Computed values

We ran rev-vdW-DF2 on the band of the bend of OH bonded to Si (mixed with the Si-O stretch of OH bonded to Si; motion of the slab's own bonds; the higher in wavenumber of 2 such; 4 modes per cell) at the reacting site before the step O-SiMe3* + Al2Me6 → O-Al2Me5* + SiMe4 (earlier: SiMe3(NMe2) binds at O-H and loses NMe2 as HNMe2) on α-cristobalite SiO2(101) with 4.9 single silanols per nm² (1.6 nm² cell) (remark: such values missed their lab check in r2SCAN+rVV10) and found that its harmonic wavenumber (intensity-weighted mean) is 976 cm-1.
When the band of the rock of CH3 bonded to three Mo (the higher in wavenumber of 2 such; one mode per cell) at the reacting site after the step Pt(MeCp)Me3 → Pt(MeCp)Me2* + Me* on Mo(110) (clean) (1.1 nm² surface cell) is calculated with PBEsol (remark: such values missed their lab check in r2SCAN+rVV10; other bonds also changed, which the equation doesn't show; the product may have lower forms), the harmonic wavenumber is 674 cm-1.
We ran rev-vdW-DF2 on the band of the Ir-H stretch of IrH bonded to 9 Ir and Si (one mode per cell) at the reacting site before the step SiH2Cl* → SiH2* + Cl* (earlier: SiH2Cl2 dissociates at its bond to Cl) on Ir(111) (clean) (1.0 nm² surface cell) (remark: such values missed their lab check in r2SCAN+rVV10; one H had left the Si atom beforehand, which the equation doesn't show) and found that its harmonic wavenumber is 2097 cm-1.
When the vacancy–P complex (V<sub>In</sub>–P<sub>In</sub>) in ZB InP (charge -1, Cs symmetry, local vibrational mode: the 9th highest of 10 found about its light atoms, mostly of atoms other than the defect's P, in a phonon gap) is calculated with r²SCAN (remark: its lab check passed, but had no case like this; further local modes may be missing), the harmonic wavenumber is 220 cm-1.
When the band of the bend of OH bonded to two Hf (the 2nd highest in wavenumber of 4 such; one mode per cell) at the reacting site after the step O-H* + O-Hf(OH)3* → (O)2Hf(OH)2* + H2O (earlier: HfCl4 binds at O-H and loses Cl as HCl, then H2O replaces the grafted group's Cl with OH, releasing HCl (three times)) on hydroxylated (-111)-oriented monoclinic HfO<sub>2</sub> surface with 2.3 × 10¹⁴ terminal and 2.3 × 10¹⁴ bridging OH per cm² (1.3 nm² surface cell) is calculated with rev-vdW-DF2 (remark: such values missed their lab check in r2SCAN+rVV10; the product may have lower forms), the harmonic wavenumber is 932 cm-1.
When the band of the O-H stretch of weakly hydrogen-bonded OH bonded to two Al (the 2nd highest in wavenumber of 3 such; 2 modes per cell) at the reacting site after the step Ru(dmbd)(CO)3 → Ru(dmbd)(CO)2* + CO (dmbd = 2,3-dimethylbutadiene) on hydroxyl-covered (0001) face of alpha-Al<sub>2</sub>O<sub>3</sub> with 15.3 bridged OH groups/nm² (1.4 nm² surface cell) is calculated with rev-vdW-DF2 (remark: such values missed their lab check in r2SCAN+rVV10; the product may have lower forms), the harmonic wavenumber (intensity-weighted mean) is 3665 cm-1.
We ran PBEsol on the band of the Si-B stretch of BH2 bonded to Ge and Si (one mode per cell) at the reacting site after the step BH3(g) → BH2* + H* (at the two atoms of one dimer (bare Si and bare Ge)) on otherwise H-covered Si(001)-2×1 (2.4 nm² cell) (remark: other bonds also changed, which the equation doesn't show; the product may have lower forms) and found that its harmonic wavenumber is 492 cm-1.
We ran r²SCAN on the H–F complex (H<sub>i</sub>–F<sub>O</sub>) in cubic Sc<sub>2</sub>O<sub>3</sub> (charge 0, C1 symmetry, local vibrational mode: the 3rd highest of 3) and found that its harmonic wavenumber is 933 cm-1 and its harmonic wavenumber (80-site cell, one k-point) is 917 cm-1.
We ran rev-vdW-DF2 on the band of the antisymmetric N-H stretch of NH2 bonded to Hf (the higher in wavenumber of 2 such; one mode per cell) at the reacting site after the step N-H* + N-Hf(NH2)3* → (N)2Hf(NH2)2* + NH3 (earlier: HfCl4 binds at N-H and loses Cl as HCl, then NH3 replaces the grafted group's Cl with NH2, releasing HCl (three times)) on β-Si<sub>3</sub>N<sub>4</sub>(0001) with NH<sub>2</sub> and NH coverages of 6.0 and 6.0 nm⁻² (1.5 nm² surface cell) (remark: such values missed their lab check in r2SCAN+rVV10; the product may have lower forms) and found that its harmonic wavenumber is 3490 cm-1.
We ran r²SCAN+rVV10 on the band of the bend of OH bonded to Ga and In (the higher in wavenumber of 2 such; one mode per cell) at the reacting site before the step O-MoO2Cl* + H2O → O-MoO2(OH)* + HCl (earlier: MoO2Cl2 binds at O-H and loses Cl as HCl) on amorphous InGaZnO4 with 6.9 OH per nm² (1.2 nm² cell) (remark: such values missed their lab check in r2SCAN+rVV10; one small patch, and a learned potential made the glass) and found that its harmonic wavenumber is 1107 cm-1 and its harmonic wavenumber with D in place of H is 815 cm-1.